cyclo[C(CH2CH3)(SiI2)CHCHCHCH] adsorbed on Si-terminated IrSi(011) (axes b < a < c)
functional: rev-vdW-DF2
minimum bond length from adsorbed-species silicon to surface iridium: 2.32 Å
minimum bond length from adsorbed-species iodine to surface iridium: 3.06 Å
minimum bond length from adsorbed-species carbon to surface silicon: 1.94 Å
minimum bond length from adsorbed-species carbon to surface iridium: 2.34 Å
length of the longest C-C bond within the adsorbed species: 1.57 Å
C–Si bond length in the adsorbate: 1.92 Å

Si adatom on Ir(111) precovered with 7.8 Si atoms per nm², 1.03 nm² cell
functional: rev-vdW-DF2
minimum bond length from adsorbed-species silicon to surface iridium: 2.44 Å
shortest Si(adsorbate)–Si(surface) bond length: 2.63 Å